compound	case	theory	remark	long-range migration barrier from the lowest-energy site, charge state +2 [eV]
an O vacancy in amorphous InGaZnO4 of low density (5.24 g/cm³)	168-atom sample no. 4	HSE06 (relaxed in HSE06)	a learned potential made the glass; not checked against measurements	1.76